Computed values

compound  symmetry  method  n(0)  optical permittivity ε_opt  refractive index at 589 nm  Δn(λ → ∞)  birefringence (λ = 589 nm)  Abbe number
BaCmCl5  C2/c  r2SCAN+rVV10 shifted to the HSE06 gap  1.86  3.44  1.88  0.036  0.038  45